DFT results

| Formula | Symmetry | Method | Remark | Result |
|---|---|---|---|---|
| InAgSSe | R-3m | DFT-r2SCAN | - | density 5.972 g/cm³; mean distance to the nearest neighbour 2.633 Å; lattice constant a 3.980 Å; lattice constant c 40.58 Å; mean distance from the In site to its 7 nearest neighbours 2.930 Å |
| CrAu5 | P2/m | DFT-r2SCAN | not the ground state | density 16.67 g/cm³; mean distance to the nearest neighbour 2.870 Å; lattice constant a 4.101 Å; lattice constant b 4.070 Å; lattice constant c 6.518 Å; β of the conventional cell 108.3 ° |
| Zr₄Ta₄AgAu₃ | I4mm | DFT-r2SCAN | - | density 12.90 g/cm³; mean distance to the nearest neighbour 2.859 Å; lattice constant a 4.902 Å; lattice constant c 19.15 Å; mean distance from Ag to its 14 nearest neighbours 3.106 Å; mean distance from Au to its 14 nearest neighbours 3.101 Å |
| SrCd3O4 | Pm-3m | DFT-HSE06 | - | density 7.250 g/cm³; mean distance to the nearest neighbour 2.410 Å; lattice constant a 4.820 Å; mean distance from the Cd site to its 6 nearest neighbours 2.410 Å |
| Hf₄Nb₄MgIn | Cmmm | DFT-r2SCAN | - | density 10.01 g/cm³; mean distance to the nearest neighbour 2.925 Å; lattice constant a 4.790 Å; lattice constant b 17.71 Å; lattice constant c 4.790 Å; mean distance from the Mg site to its 8 nearest neighbours 3.100 Å |
| SnHf₂SiO₈ | Cmmm | DFT-r2SCAN | - | density 7.823 g/cm³; mean distance to the nearest neighbour 1.911 Å; lattice constant a 6.568 Å; lattice constant b 6.617 Å; lattice constant c 6.172 Å; mean distance from the Hf site to its 6 nearest neighbours 2.072 Å |
| BaSrAlNbO₆ | F-43m | DFT-r2SCAN | - | density 5.972 g/cm³; mean distance to the nearest neighbour 2.118 Å; lattice constant a 7.885 Å; mean distance from Sr to its 12 nearest neighbours 2.788 Å; mean distance from Ba to its 12 nearest neighbours 2.788 Å |
| YInN₂ | Pmn2₁ | DFT-r2SCAN | - | density 5.690 g/cm³; mean distance to the nearest neighbour 2.198 Å; lattice constant a 3.648 Å; lattice constant b 7.273 Å; lattice constant c 5.097 Å; mean distance from the Y site to its 4 nearest neighbours 2.257 Å |
| MgCd₂ZnSSe₃ | Pm | DFT-HSE06 | - | density 4.674 g/cm³; mean distance to the nearest neighbour 2.520 Å; lattice constant a 7.252 Å; lattice constant b 4.168 Å; lattice constant c 7.267 Å; β of the conventional cell 109.3 ° |
| Cs₂Ge₂TeSeS₄ | P1 | DFT-r2SCAN | - | density 3.472 g/cm³; mean distance to the nearest neighbour 2.495 Å; lattice constant a 7.145 Å; lattice constant b 7.377 Å; lattice constant c 7.531 Å; mean distance from Te to its nearest neighbour 2.477 Å |
| BaPdF6 | Fm-3m | DFT-r2SCAN | - | density 3.314 g/cm³; mean distance to the nearest neighbour 1.993 Å; lattice constant a 8.950 Å; mean distance from the Ba site to its 6 nearest neighbours 2.564 Å |
| PbHg₃S₂Te₂ | R3m | DFT-r2SCAN | - | density 7.133 g/cm³; mean distance to the nearest neighbour 2.723 Å; lattice constant a 4.374 Å; lattice constant c 47.56 Å; mean distance from the Pb site to its 4 nearest neighbours 3.165 Å |
| ZnIr₂S₄ | Fd-3m | DFT-r2SCAN | - | density 7.687 g/cm³; mean distance to the nearest neighbour 2.377 Å; lattice constant a 9.996 Å; mean distance from the S site to its 4 nearest neighbours 2.379 Å |
| As₄Se₅ | P2₁/m | rVV10 | - | density 4.539 g/cm³; mean distance to the nearest neighbour 2.459 Å; lattice constant a 7.564 Å; lattice constant b 8.170 Å; lattice constant c 8.375 Å; β of the conventional cell 101.0 ° |
| BaRu2P2 | I4/mmm | DFT-PBEsol | - | density 6.927 g/cm³; mean distance to the nearest neighbour 2.522 Å; lattice constant a 4.015 Å; lattice constant c 11.94 Å; mean distance from the Ru site to its 4 nearest neighbours 2.305 Å |
| BaSrCuSb₂ | Cmc2₁ | DFT-r2SCAN | - | density 5.330 g/cm³; mean distance to the nearest neighbour 2.967 Å; lattice constant a 4.699 Å; lattice constant b 17.84 Å; lattice constant c 7.911 Å; mean distance from the Cu site to its 4 nearest neighbours 2.756 Å |
| TiNi₂Ge | P6₃/mmc | DFT-r2SCAN | - | density 7.650 g/cm³; mean distance to the nearest neighbour 2.425 Å; lattice constant a 3.947 Å; lattice constant c 7.656 Å; mean distance from the Ti site to its 8 nearest neighbours 2.594 Å |
| Cu3NCl2I | Pm | DFT-r2SCAN | - | density 4.648 g/cm³; mean distance to the nearest neighbour 2.074 Å; lattice constant a 5.778 Å; lattice constant b 3.578 Å; lattice constant c 6.972 Å; β of the conventional cell 93.96 ° |
| Be₂Cd₄SeTe₅ | P3m1 | DFT-r2SCAN | - | density 5.495 g/cm³; mean distance to the nearest neighbour 2.590 Å; lattice constant a 4.363 Å; lattice constant c 21.71 Å; mean distance from the Be site to its 4 nearest neighbours 2.543 Å |
| HfMo₃S₅Te₃ | P3m1 | r2SCAN+D3(BJ) | - | density 6.617 g/cm³; mean distance to the nearest neighbour 2.527 Å; lattice constant a 3.344 Å; lattice constant c 26.16 Å; mean distance from the Hf site to its 3 nearest neighbours 2.464 Å |
| BaCu₂HfS₄ | I222 | DFT-r2SCAN | - | density 4.927 g/cm³; mean distance to the nearest neighbour 2.347 Å; lattice constant a 6.150 Å; lattice constant b 7.517 Å; lattice constant c 8.328 Å; mean distance from the S site to its 2 nearest neighbours 2.292 Å |
| Hf₄Cr | I4/m | DFT-PBEsol | - | density 13.19 g/cm³; mean distance to the nearest neighbour 2.716 Å; lattice constant a 7.686 Å; lattice constant c 3.265 Å; mean distance from the Cr site to its 8 nearest neighbours 2.716 Å |
| CdInSbSe | R3m | DFT-r2SCAN | - | density 5.519 g/cm³; mean distance to the nearest neighbour 2.712 Å; lattice constant a 4.517 Å; lattice constant c 21.87 Å; mean distance from the Sb site to its 4 nearest neighbours 2.786 Å |
| CaZn₂PI₃ | Pm | DFT-r2SCAN | - | density 4.072 g/cm³; mean distance to the nearest neighbour 2.575 Å; lattice constant a 7.539 Å; lattice constant b 4.189 Å; lattice constant c 7.542 Å; β of the conventional cell 94.11 ° |